Simulation summary

## BiSn₂SbSe₂S₃ (Cm)
HSE06 results
remark: doubtful: it includes the strain energy of another functional's geometry
enthalpy of mixing ΔH_mix from the Cm end members Sn₂BiSbSe₅ and Sn₂BiSbS₅: -3.684 meV per atom